First-principles data

We ran PET-OMAD-S+D3(BJ) (machine-learned potential) on InGeSbS (P3m1, no. 156) and found that its bulk modulus is 39 GPa.